harmonic transition-state theory on RPBE//rev-vdW-DF2 gives the elementary step N2H4* → NH2NH* + H* on C6H6-covered Mo(321) with 1.2 preadsorbed C6H6 per nm² (A = 1.67 nm²) (remark: any barrier to entering the layer is left out) a decadic logarithm of the reactive sticking coefficient at 300 °C in the absence of blocking by the layer of -0.1. harmonic transition-state theory on RPBE//rev-vdW-DF2 predicts that the reaction Cu(P(CH3)3)(acac)* → Cu(CH3C(O)CHC(CH2)O)(P(CH3)3)* + H* on Al-terminated θ-CuAl2(001) precovered with 5.5 C2H5 per nm² (1.83 nm² cell, acac: acetylacetonate) (remark: the surface itself rearranges; the layer rearranges into a higher form than its reference, and a lower one may exist; may be too fast, as any rise to the separated fragments isn't counted) has a decadic logarithm of the reactive sticking coefficient at 300 °C in the absence of blocking by the layer of -49.8.